Computed values

crystal  space group  case  method  remark  result
Ge6TeSeS4  Cm  -  PBEsol  -  density 5.052 g/cm³; mean distance to the nearest neighbour 2.551 Å; lattice constant a 6.948 Å; lattice constant b 11.55 Å; lattice constant c 6.686 Å; β of the conventional cell 109.3 °
ordered Hf0.5Ti0.5N  R-3m  (11-20) slab, 9.3 Å film  HSE06  doubtful: it includes the strain energy of another functional's geometry  surface energy 2.78 J/m²